Simulation summary

When a MgN5Ti4(010) slab (space group Immm) is calculated with RPBE, the adsorption energy of C by RPBE is 3.57 eV.
When a Co4HoTh(100) slab (space group F-43m) (slab: large) is calculated with RPBE, the adsorption energy of C by RPBE is 0.813 eV, the adsorption energy of CH3 by RPBE is 0.53 eV and the adsorption energy of C less that of CH3 by RPBE is 0.28 eV.
We ran RPBE on a LaOSn(102) slab (space group P4/nmm) and found that its adsorption energy of C by RPBE is 3.49 eV.
We ran RPBE on a XA-type CoFe2Si(110) slab (slab: large) and found that its adsorption energy of C by RPBE is 1.56 eV, its adsorption energy of O by RPBE is -0.37 eV and its adsorption energy of C less that of O by RPBE is 1.933 eV.
We ran RPBE on the (0001) surface of Sc2Ag2Zn15 (space group R-3m) (remark: relaxed again to a volume 8% larger than its try's) and found that its adsorption energy of C by RPBE is 2.13 eV.
We ran RPBE on a Nd6Pd13Zn4(110) slab (space group Im-3m) and found that its adsorption energy of C by RPBE is 2.201 eV, its adsorption energy of CH3 by RPBE is 0.29 eV and its adsorption energy of C less that of CH3 by RPBE is 1.91 eV.
When the (210) surface of HfVAs (space group Pnma) is calculated with RPBE, the adsorption energy of C by RPBE is 1.36 eV.
When a Co4Ga5Mn(001) slab (space group P4/mmm) is calculated with RPBE (remark: relaxed again to a c axis 7% longer than its try's), the adsorption energy of C by RPBE is 1.40 eV.
When an AgMgPd4(131) slab (space group Cmmm) is calculated with RPBE, the adsorption energy of C by RPBE is 2.52 eV.
When a CoNi(0001) slab (space group R-3m) (slab: large) is calculated with RPBE, the adsorption energy of C by RPBE is 2.15 eV, the adsorption energy of O by RPBE is 0.02 eV and the adsorption energy of C less that of O by RPBE is 2.126 eV.
We ran RPBE on a CHfN3Zr3(100) slab (space group Pm-3m) and found that its adsorption energy of C by RPBE is 2.26 eV.
We ran RPBE on a NiP(100) slab (space group Pbca) (slab: large) and found that its adsorption energy of C by RPBE is 2.85 eV.
We ran RPBE on an Al3Ir2(01-11) slab (space group P-3m1) and found that its adsorption energy of C by RPBE is 2.745 eV, its adsorption energy of CH3 by RPBE is 0.72 eV and its adsorption energy of C less that of CH3 by RPBE is 2.02 eV.
We ran RPBE on an AlCaSiZn2(112) slab (space group I4mm) and found that its adsorption energy of C by RPBE is 2.81 eV.
When MoTa2 (space group I4/mmm) is calculated with RPBE (remark: +1.00 eV on another face), the adsorption energy of C by RPBE is 0.26 eV.
We ran RPBE on an Al3FeMn2(103) slab (space group P4/mmm) and found that its adsorption energy of C by RPBE is 2.14 eV.
We ran RPBE on the (010) surface of Sm3Cu2Ga3 (space group Cmcm) and found that its adsorption energy of C by RPBE is 1.96 eV.
When a FeNiS4(010) slab (space group P2_1/c) is calculated with RPBE, the adsorption energy of C by RPBE is 3.07 eV.
When the (001) surface of ScCu5Ga7 (space group Imm2) is calculated with RPBE, the adsorption energy of C by RPBE is 2.82 eV.
We ran RPBE on a Ga2Se2Te(110) slab (space group I4_1md) (remark: relaxed again to a volume 14% larger than its try's) and found that its adsorption energy of C by RPBE is 4.01 eV.
We ran RPBE on an AlCo3Mn2(10-12) slab (space group P-3m1) (slab: large) and found that its adsorption energy of C by RPBE is 1.068 eV, its adsorption energy of CH3 by RPBE is 0.36 eV and its adsorption energy of C less that of CH3 by RPBE is 0.71 eV.
We ran RPBE on an AsCu3S3Se(010) slab (space group Cm) and found that its adsorption energy of C by RPBE is 3.11 eV.
We ran RPBE on the (001) surface of Cu2CdSiSe4 (space group I-42m) and found that its adsorption energy of C by RPBE is 4.62 eV.
When CaZn5 (space group P6/mmm) is calculated with RPBE (remark: +3.42 eV and +3.14 eV on other faces), the adsorption energy of C by RPBE is 2.79 eV.
We ran RPBE on an Al2CuYb(10-11) slab (space group R-3m) and found that its adsorption energy of C by RPBE is 2.47 eV.
We ran RPBE on half-Heusler GePtTi (remark: +2.32 eV on another face) and found that its adsorption energy of C by RPBE is 1.75 eV.
We ran RPBE on a Fe14GeV(110) slab (space group Pm-3m) (slab: large) and found that its adsorption energy of C by RPBE is 1.03 eV, its adsorption energy of O by RPBE is -1.20 eV and its adsorption energy of C less that of O by RPBE is 2.22 eV.
We ran RPBE on a Nd2SSi(010) slab (space group Cmcm) and found that its adsorption energy of C by RPBE is 2.71 eV.
We ran RPBE on an Ag2Tb2Zn15(0001) slab (space group R-3m) (remark: relaxed again to a volume 8% larger than its try's) and found that its adsorption energy of C by RPBE is 2.31 eV.
We ran RPBE on a chalcopyrite CuGaTe2(110) slab (space group I-42d) and found that its adsorption energy of C by RPBE is 4.56 eV.
We ran RPBE on a C2HfNb(31-1) slab (space group C2/m) and found that its adsorption energy of C by RPBE is 2.89 eV, its adsorption energy of O by RPBE is 0.18 eV and its adsorption energy of C less that of O by RPBE is 2.71 eV.
When CuKSn3 (space group I4mm) is calculated with RPBE (remark: +3.80 eV on another face), the adsorption energy of C by RPBE is 4.07 eV.